According to HSE06, Hf2Nb5 [R-3m, no. 166] has a volume of 19.1 Å³ per atom.

At the SCAN level, MgZn3S4 [P-43m, no. 215] shows a volume of 20.1 Å³ per atom.

At the MACE-MPA-0 (machine-learned potential) level, BeZn3S4 [I-42m] shows a volume of 18.6 Å³ per atom.

According to PBEsol, WPt [Pmma, no. 51] has a volume of 15.1 Å³ per atom.